We ran optB88-vdW//rev-vdW-DF2 on the reaction Rh(C2H4)2(Cp)* → Rh(C2H4)(Cp)* + C2H4* on Rh(111) precovered with 10.2 O per nm² (slab area 1.57 × 10⁻¹⁴ cm² per cell) (remark: the same calculation in rev-vdW-DF2 missed its lab check on clean surfaces' barriers; includes a transfer of charge that depends on the cell, and is probably overstated) and found that its forward activation barrier from the adsorbed reactant is 0.38 eV.
We ran RPBE//rev-vdW-DF2 on the reaction Ti(N(CH3)2)3(Cp)* → Ti(cyclo[CCHCHCHCH])(N(CH3)2)3* + H* on Si-terminated C49-TiSi2(021) (axes a < c < b) (remark: this method puts whole depositions too far uphill) and found that its reaction energy with each species adsorbed separately is 0.22 eV.
We ran transition-state theory on rev-vdW-DF2//r2SCAN+rVV10 on the reaction C5H7O2* + H2O → Hacac + OH* at a full inhibitor layer of acetylacetone (enol) (bound by Hacac → C5H7O2* + ½ H2; 3.3 per nm²) on clean molybdenum (110) surface (1.54 nm² surface unit cell, gas-phase pressure of 10 Pa) (remark: r2SCAN+rVV10 missed its lab check on layers' densities and losses; a higher saddle may lie on the way; the reference surface relaxed to a lower form; with estimated vibrations) and found that its log10(k_−1/s⁻¹) for the reverse step at 250 °C is 11.0 and its decadic logarithm of the reaction probability per incident molecule at 250 °C is -11.9.
When Ge on Si's site next to a vacancy of N in β-Si3N4 [P63/m] (on the N site with 3 Si neighbours at a mean 1.74 Å, net spin 0 μB at charge +1 and 1 μB at charge 0, in a metastable form at charge 0) is calculated with DD-r2SCAN (remark: such values missed their lab check), the emission linewidth at 0 K for electron capture by the +1 charge state is 0.53 eV and the emission linewidth at 0 K for hole capture by the 0 charge state is 0.53 eV.
When Mg on Be's site in wurtzite BeO [P63mc] (neutral, averaged over directions) is calculated with HSE06 (partly with r2SCAN force constants) + T-matrix and Boltzmann transport (remark: the same calculation in r2SCAN missed its lab check), the defect density threshold for 10% suppression of κ_ph at T = 300 K is 1e+19 cm^-3 and the defect density threshold for 50% suppression of κ_ph at T = 300 K is 1.3e+20 cm^-3.
When Ni7Hf3 [#2] (r2SCAN-relaxed structure, a < b < c) is calculated with r2SCAN + Boltzmann transport with a constant mean free path (remark: this method missed its lab check; the bands' parts of the mean Hall coefficient nearly cancel, so unequal scattering could change even its sign), the apparent carrier concentration from the magnitude of the mean Hall coefficient at 295 K is 4.46 ×10²² cm⁻³ and the μ_H/λ at 295 K (mean free path λ in nm) is 0.651 cm²/Vs.
We ran optB88-vdW on rev-vdW-DF2 geometries on an ordered monolayer of the carboxylic acid C7H6O2 (R-COOH → RCOO* + ½ H2, R = phenyl) on bare Co(0001) substrate (Γ = 3.81 molecules nm⁻², 2/cell) (remark: not checked against measurements) and found that its monolayer formation energy per molecule from the uncoated substrate and the vapor (negative values favorable) is -1.56 eV.
When a B atom (in BF2; bonded to 2 F, and to C of the surface) of reacted BF3 (split into CH3BF2 (with CH3 from the slab, with no bond to the surface) and F (on Si)) on amorphous SiO2 with 4.1 Si-CH3 per nm² (coverage 0.69 per nm²) is calculated with HSE06 ΔSCF on r2SCAN+rVV10 geometries (remark: its lab check passed, but had no case like this; one small patch, and a learned potential made the glass; other products may be lower), the B 1s XPS binding energy referred to the vacuum level of the surface before adsorption and calibrated to a single measured peak is 198.56 eV.
We ran PBE0-D3(BJ) on the gas-phase reaction HfCl3(NH2) → HfCl2(NH2) + Cl and found that its Hf-Cl bond length to the leaving ligand in the reactant is 2.327 angstrom, its total Mayer-Wiberg bond order to the leaving ligand is 1.00, its relaxed stretching force constant of the bond being broken is 243 N/m, its Bader charge of the leaving ligand in the reactant is -0.64 e and its electronic dissociation energy to unrelaxed fragments is 534 kJ/mol.
When 3-hexyne adsorbed on clean tungsten (110) surface (1.13 nm² of surface per supercell) is calculated with RPBE//r2SCAN+rVV10 (remark: not checked against measurements), the adsorption energy for molecular (undissociated) adsorption, negative if favourable is -2.97 eV.
We ran r2SCAN+SOC + Boltzmann transport with a constant mean free path on beta-molybdenum monoboride [#63] (r2SCAN-relaxed structure, c < a < b) (remark: the same calculation in r2SCAN missed its lab check) and found that its low-field ordinary Hall constant at 295 K for a field applied along the a direction (positive if hole-like) is -0.649 ×10⁻¹⁰ m³/C, its low-field Hall coefficient R_0 for H ∥ b at T = 295 K is -0.656 ×10⁻¹⁰ m³/C, its initial slope dρ_H/dB of the ordinary Hall resistivity at 295 K for B ∥ c (negative if electron-like) is -1.26 ×10⁻¹⁰ m³/C and its ordinary Hall coefficient R_0 in the weak-field limit at 295 K, averaged over directions (negative for electron-like carriers) is -0.856 ×10⁻¹⁰ m³/C.
We ran r2SCAN meta-GGA on the (C_O + N_O) complex in baddeleyite (zirconium(IV) oxide) (q = +1, 3-fold coordinated O site, host O–Zr bond lengths 2.05–2.16 Å) (remark: such values missed their lab check, which had only other elements) and found that its initial-state shift in Zr 3d core-electron binding energy (ΔCEBE) from its perfect-crystal value, for a single atom 2.0 Å from the defect center is -0.24 eV, its initial-state shift in Zr 3d core-electron binding energy (ΔCEBE) from its perfect-crystal value, for a single atom 2.6 Å from the defect center is 0.14 eV, its initial-state shift in Zr 3d core-electron binding energy (ΔCEBE) from its perfect-crystal value, for a single atom 2.7 Å from the defect center is 0.32 eV, its initial-state shift in Zr 3d core-electron binding energy (ΔCEBE) from its perfect-crystal value, for a single atom 3.1 Å from the defect center is 0.20 eV and its initial-state shift in Zr 3d core-electron binding energy (ΔCEBE) from its perfect-crystal value, for a single atom 3.7 Å from the defect center is 0.40 eV.
When CaBe2Ge2-type Pt2SrAs2 (structure optimized with r2SCAN) is calculated with r2SCAN+SOC + Boltzmann transport with a constant mean free path (remark: the same calculation in r2SCAN missed its lab check; so anisotropic that a polycrystal's value can lie far from the mean), the apparent carrier concentration from the magnitude of the mean Hall coefficient at 295 K is 4.69 ×10²² cm⁻³ and the μ_H/λ at 295 K (mean free path λ in nm) is 0.754 cm²/Vs.
We ran transition-state theory on r2SCAN+rVV10 on (2,4-dimethylpentadienyl)(ethylcyclopentadienyl)ruthenium adsorbed on amorphous Ta2O5 with 4.7 OH/nm² (1.27 nm² surface unit cell, gas-phase pressure of 10 Pa) (remark: not checked against measurements; one patch of a glass that a learned potential made; the slab has a lower form) and found that its log10 of the equilibrium site occupancy (fraction of sites) by the intact molecule at 250 °C, neglecting reactions is -1.7.
We ran transition-state theory on optB88-vdW//r2SCAN+rVV10 on the reaction HfCp(NMe2)3 → C11H22HfN3* + H* (by C-H scission; HfCp(NMe2)3 = (cyclopentadienyl)tris(dimethylamido)hafnium) at a full inhibitor layer of benzotriazole (bound by benzotriazole → C6H4N3* + ½ H2; 4.7 per nm²), less one molecule per cell, on clean copper (111) surface (1.48 nm² surface unit cell, gas-phase pressure of 10 Pa) (remark: not checked against measurements; the inhibitors move aside, over an unknown barrier; with estimated vibrations) and found that its k_B T² d ln k/dT for the reaction from the adsorbed state at 250 °C is 2.20 eV, its log10(k/s⁻¹) from the adsorbed state at 250 °C is -8.4 and its decadic logarithm of the reaction probability per incident molecule at 250 °C is -18.5.
We ran r2SCAN on r2SCAN+rVV10 geometries on an O atom (bonded to Mo, and to Al of the surface; one of 2 alike) of intact adsorbed MoO2Cl2 on bare Al(111) (coverage 0.91 per nm²) (remark: partly dissociated, with a bond stretched by over 18%; at best metastable, as a reacted form is lower) and found that its ground-state partial charge on O from Bader analysis is -1.23 e, its q_Bader(O) with the core hole (hole charge included) is -0.82 e, its increase in the adsorbate's Bader electron population with the core hole (an overestimate of the charge transfer) is 0.77 and its max–min spread in initial-state O 1s chemical shifts among like atoms is 0.32 eV.
We ran HSE06 hybrid DFT on a peroxide defect formed by hole self-trapping (charge state +2) in low-density a-InGaZnO4 (5.53 g/cm³) (on atoms within a few Å of an O site at the top of the valence band, originally bonded to Ga at 2.00 Å, Zn at 2.06 Å, In at 2.08 Å, In at 2.16 Å) (remark: a learned potential made the glass; not checked against measurements, and a related check on crystals missed; a single hole may be bound too weakly; one site in one model; includes a lasting rearrangement of the glass; a lower form of another sort isn't counted) and found that its effective electron correlation energy (U) is -0.22 eV.
When a Zn atom (neighbours O at 1.85, 1.96, 2.09 and 2.13 Å; nearest metal Zn at 2.80 Å; 5.38 Å from the defect) at an O vacancy (charge +1; the missing O was bonded to 4 Zn; nearest metals Zn at 1.8 Å, Zn at 1.9 Å, Zn at 2.0 Å, Zn at 2.4 Å and Zn at 3.1 Å) in amorphous Ga-Zn oxide (Ga:Zn = 1:5) is calculated with r2SCAN meta-GGA (remark: a learned potential made the glass; this form is never the stable one in HSE06), the spin-up minus spin-down s-electron count in the atomic PAW sphere is 0.003 electrons, the p-orbital spin population in the atom's PAW sphere is 0.002 electrons and the d-orbital spin population in the atom's PAW sphere is 0.002 electrons.
When the first transition state for H2SO4-assisted hydrolysis of the Si–O bond in Si(OH)3-OSi(OH)3 (SiO2 cluster model) in aqueous solution (3 further explicit waters, etchant at 1 mol/L, its parts already together, associative path; at this point: Si-O forms) is calculated with B3LYP-D4/C-PCM, the r(Si–O_leaving) is 1.637 angstrom, the magnitude of the imaginary wavenumber is 108 1/cm, the forming Si–O bond distance is 2.198 angstrom and the attack angle relative to the bond to the leaving group is 81 deg.
When H interstitial in amorphous In-Ga-Zn-O (In:Ga:Zn = 2:2:1) (168-atom supercell, sample 4) is calculated with r2SCAN meta-GGA (remark: a learned potential made the glass; not checked against measurements; the RPA puts such levels lower in energy), the depth of the (+1/-1) level below the conduction band edge with each charge state at its most stable site and only the hydride counted at -1 is -0.81 eV and the energy separation E_C − E_T for the +1/-1 transition between the lowest-energy sites of the two charge states is -0.26 eV.
We ran HISS on silicon dangling bond with two Si neighbors and one O neighbor, near the interface between Si(001) and SiO2 (1.2 Å into the Si from interface 1, total charge 0, reaction: Si-H + H′2 → Si-H′ + HH′) (remark: one path at one site in one model; the same calculation in HSE06 missed its lab check) and found that its energy of the reaction's starting structure, taking the isolated uncharged passivated site plus H2 in vacuum as zero is 0.00 eV, its energy of the transition state with respect to a lone neutral passivated site and a free H2 molecule is 2.23 eV and its energy of the final state with respect to the neutral passivated site alone and a free H2 molecule is 0.54 eV.
When Pca2₁ Hf0.5Zr0.5O2 with 6.25% Y on cation sites, compensated by vacancies on 1.56% of O sites (Hf15Zr15Y2O63 SQS (one configuration), (001) film strained biaxially by -1%, collective polarization reversal with role reversal of polar and spacer layers) is calculated with DFT-LDA (remark: not checked against measurements), the polarization switching barrier is 44.2 meV per formula unit, the reaction energy of polarization switching, E_final − E_initial, without dopant rearrangement is 21.7 meV per formula unit and the ferroelectric polarization P_s along c, half of the total reversal 2P_s is 53.3 μC cm⁻².
When O atoms randomly occupying interstitial sites in niobium trialuminide [#139] (tetragonal D022, 12.0 defects for every 100 host lattice sites) is calculated with LDA on PBEsol geometries, the N(E_F) is 0.16 states/(eV atom).
When the gas-phase reaction Zr(NEtMe)4 + H2O → Zr(NEtMe)3(OH) + HNEtMe is calculated with r2SCAN-D4//PBE0-D3(BJ) (remark: not checked against measurements; the reactants first form a complex; the barrier from the reactants' complex may be much higher), the single-step enthalpy of the transition state relative to separated reactants at 298 K is -33.5 kJ/mol.